First-principles data

Calculations on Sn$_{3}$GeO$_{8}$ (space group #121) with DFT-PBE yield a calculated band gap of 0.70 eV.
Calculations on Sn$_{2}$PbS$_{2}$Se (space group #63) with DFT-PBE (remark: doubtful: the cell and its end members may not have kept one structure) yield a ΔH$_{mix}$ relative to Pb$_{3}$S$_{2}$Se (I4/mmm) and Sn$_{3}$S$_{2}$Se (I4/mmm) of -0.415 meV per atom.